Computed values

[DFT (r2SCAN)] RuPd₅GeSi₂ in #38, neutral missing Pd atom (v_Pd) (site 1 of 3), 36 atoms per supercell, pure elements as reference: defect formation energy = 1.19 eV
[DFT (PBEsol)] NbCr₄Ga in #216, neutral Cr-on-Ga antisite (Cr_Ga), 24 atoms per supercell, pure elements as reference: defect formation energy = 1.01 eV
[MS-B86bl] NbMo₃ in #123, neutral missing Nb atom (v_Nb), 32-atom simulation cell, Nb-rich chemical potentials (remark: doubtful: it includes the strain energy of another functional's geometry): defect formation energy = 4.61 eV
[HSE06+D3(BJ)] ScSbSeTe₂ in #12, neutral missing Se atom (v_Se) (next to 6 Sc), 30 atoms per supercell, pure elements as reference (remark: doubtful: it includes the strain energy of another functional's geometry): defect formation energy = 4.88 eV
[MACE-MPA-0 (machine-learned potential)] YSb₄Te₇ in #164, neutral H in an interstitial position (Hᵢ), 36 atoms per supercell, pure elements as reference (remark: doubtful: it includes the strain energy of another functional's geometry): defect formation energy = 0.36 eV
[DFT (r2SCAN)] MgCd₂Zn₄S₇ in #8, neutral missing S atom (v_S) (site 6 of 7), 28 atoms per supercell, pure elements as reference: defect formation energy = 3.22 eV
[DFT (PBEsol)] Y₆Al₂N in #225, neutral missing N atom (v_N), 36 atoms per supercell, pure elements as reference: defect formation energy = 4.24 eV
[DFT (LDA)] Tl₂Cu₂ZrS₄ in #12, neutral missing S atom (v_S) (3-fold site), 27 atoms per supercell, pure elements as reference (remark: doubtful: it includes the strain energy of another functional's geometry): defect formation energy = 3.37 eV
[r2SCAN+SOC] ordered Sn₀.₄Si₀.₆ in #8, neutral missing Si atom (v_Si) (site 2 of 6), 30-atom simulation cell, Si-rich chemical potentials (remark: doubtful: it includes the strain energy of another functional's geometry): defect formation energy = 1.48 eV
[DFT (r2SCAN)] CaAg₆In₆ in #12, neutral missing In atom (v_In) (site 2 of 3), 26 atoms per supercell, pure elements as reference: defect formation energy = 0.97 eV
[DFT (PBEsol)] ZrTa₂AlC₂ in #194, neutral O in an interstitial position (Oᵢ), 48 atoms per supercell, pure elements as reference: defect formation energy = -3.67 eV
[DFT (r2SCAN)] Ta₂V₃Ni in #166, neutral Ta-on-vanadium antisite (Ta_V), 24 atoms per supercell, pure elements as reference: defect formation energy = 0.56 eV
[optPBE-vdW] Ti₄WAl₂C₃ in #160, neutral W-on-Al antisite (W_Al) (next to 6 Al and 6 Ti), 40 atoms per supercell, pure elements as reference (remark: doubtful: it includes the strain energy of another functional's geometry): defect formation energy = 2.16 eV
[SevenNet-0 (machine-learned potential)] Mg₁₄GaSn in #187, neutral Sn-on-Mg antisite (Sn_Mg) (next to 1 Ga, 10 Mg and 1 Sn), 32 atoms per supercell, pure elements as reference: defect formation energy = -0.24 eV
[SG4] HfZr₆In in #123, neutral Hf self-interstitial (Hfᵢ), 32 atoms per supercell, pure elements as reference (remark: doubtful: it includes the strain energy of another functional's geometry): defect formation energy = 2.86 eV
[DFT (r2SCAN)] InGa3As2Sb2 in Cmm2, neutral In-on-Ga antisite (site 2 of 2), 32-atom cell, from the pure elements: defect formation energy = 0.07 eV